{"formula": "tetragonal HfFe2In", "sg": "P4/mmm", "xc": "DFT (LDA)", "remark": "without LO-TO splitting", "maximum zone-center phonon frequency (no LO-TO splitting) [cm⁻¹]": 267}